Calculated properties

Task: estimate the r²SCAN result for In at the Σ19 (331)[1-10] symmetric tilt grain boundary in fcc Cu (one solute atom per 1.11 nm²) (remark: not checked against measurements).
Answer: segregation energy to the free surface, referenced to a substitutional solute in bulk Cu, most favourable site on either fracture surface (negative favours segregation) -1.31 eV